Computed values

When O-vacancy defect near the interface of an amorphous ZrO$_2$ film on amorphous Al$_2$O$_3$ (distance to interface 1 = 2.0 Å, in a-ZrO$_2$, Zr coordination number 3) is calculated with DFT-HSE06 (remark: one site in one model; the glass itself may hold the carrier; the defect moves or rebonds away from this site; not converged with the cell's size; a lower structure may be missing; this method missed its lab check), the transition level above valence band of amorphous ZrO2 (+2/0) is 4.30 eV, the transition level below conduction band of amorphous ZrO2 (+2/0) is 0.77 eV, the transition level above valence band of amorphous Al2O3 (+2/0) is 4.34 eV and the transition level below conduction band of amorphous Al2O3 (+2/0) is 1.10 eV.